DFT results

When ordered AlP0.25As0.75 [#38] (-1.6% biaxial strain parallel to (001)) is calculated with PBEsol, the longest center-to-vertex distance in the Al coordination polyhedron is 2.452 angstrom and the strain perpendicular to the (001) plane is 1.597 %.
We ran PBE on Ga2AlP3 [I-4m2] (at 8 GPa) and found that its mean atomic volume is 19.2 Å³ per atom.
Experimentally, NiO (rocksalt, Fm-3m) has a band gap of 4.2 eV. When NiO [#129] is calculated with LDA (VWN), the calculated band-gap energy is 0.00 eV.
When ThAl2 [P6/mmm] (-1.2% uniaxial strain along [0001]) is calculated with r²SCAN+rVV10, the electronic DOS in a window of about ±0.2 eV centered on the Fermi energy is 0.210 states/eV per atom and the mean carrier speed at the Fermi energy is 4.528 10⁵ m/s.
When CoFe3S2Se2 [#6] (ε = -3% along [100], all other strain components zero) is calculated with PBEsol, the electronic DOS in a window of about ±0.2 eV centered on the Fermi energy is 0.741 states/eV per atom, the E(ε) − E(0) is 10.95 meV atom⁻¹ and the stress along the uniaxial loading direction (positive for tension) is -9.139 GPa.
We ran rev-vdW-DF2 on PbCdSnTe4 [R3m] (-4.5% uniaxial strain along [0001]) and found that its mean atomic volume is 31.2 Å³ per atom.
When CHfSiSn [#156] is calculated with vdW-DF-C09 (remark: doubtful: it includes the strain energy of another functional's geometry), the formation energy from the elements is 0.36 eV/atom.
We ran rev-vdW-DF2 on BiFeO3 [#99] (remark: not the ground state) and found that its formation energy from the elements is -1.32 eV/atom.
We ran LDA on CuSe2Y [#14] and found that its calculated lowest direct bandgap is 0.802 eV.
We ran PBEsol on Mg6SSe5 [#156] and found that its mean atomic volume is 25.5 Å³ per atom.
We ran PBE on an ultrathin sheet of S6TiVZr and found that its electronic DOS in a window of about ±0.2 eV centered on the Fermi energy is 0.469 states/eV per atom, its spin polarization ratio near the Fermi energy is 60.74 % and its maximum atom-resolved spin moment is 0.786 μ_B.
We ran PBE on IrPt [#12] (at 8 gigapascals) and found that its longest center-to-vertex distance in the Pt coordination polyhedron is 2.783 angstrom and its change in cell volume is -2.515 %.